Simulation summary

[r2SCAN+rVV10] Hg₂CdTe₂S (Cmc2₁): net magnetization = 0.00 Bohr magnetons per atom
[r2SCAN] Ta₂VRe₃ (P6₃/mmc): ΔEf = -0.24 eV/atom
[r2SCAN] Ge2Nb2O7 (P21): ΔEf = -2.21 eV/atom
[RPBE] YTh₂GeSi₄ (001) (Fdd2) (remark: on the first side of (001), next to Si, Th and Y): RPBE activation energy for N₂ dissociation from the gas phase = 1.32 eV, RPBE dissociative adsorption energy of N₂ (adjacent fragments) = -1.36 eV
[r2SCAN+rVV10] Sr3ZrO5 (P4/mbm): atomic volume = 15.8 Å³/atom
[r2SCAN] Y₂Mn₂B₇C (Pmc2₁): maximum local moment m_max = 2.56 μ_B, magnetization = 0.00 T, spin polarization ratio at the Fermi energy (absolute value) = 0.00 %, energy gain of the FM state over the most stable alternative spin configuration = -7 meV per magnetic atom
[r2SCAN+U] SrCa2N2 (Ibca): bulk modulus = 65 GPa
[r2SCAN] CeBiMg2Mo6O24 (P21): volumetric mass density = 3.63 g cm⁻³, energy above the convex hull of competing phases = 39 meV atom⁻¹, atomization energy per atom = 5.54 eV/atom
[r2SCAN] TaNi₄Zn (F4̄3m): atomic volume = 12.0 Å³/atom
[r2SCAN] Co3Ru3In2Al4 (P4/mmm): net magnetization = 0.00 Bohr magnetons per atom
[r2SCAN] Hf₃GeO₈ (P4̄3m), spin polarisation off: calculated smallest direct band-gap energy Eg,dir = 4.92 eV
[HSE06] KLiCuPO₄ (P2₁): calculated bandgap = 4.51 eV
[r2SCAN+U] SrV₁₁As₈O₃₅ (P4) (remark: the magnetic order is undecided): maximum local moment m_max = 0.71 μ_B, magnetization = 0.05 T, energy gain of the FM state over the most stable alternative spin configuration = -8 meV per magnetic atom
[r2SCAN] Hf₁₀C₆As₅ (0001) (P6₃/mmc): work function φ = 5.15 eV
[r2SCAN] TlAgMgHgS₄ (I4̄): ΔEf = -0.57 eV/atom
[r2SCAN] NASICON-type Na₄Hf₂Si₃O₁₂: volumetric mass density = 4.52 g cm⁻³, energy above the convex hull of competing phases = 0 meV atom⁻¹, atomization energy per atom = 6.11 eV/atom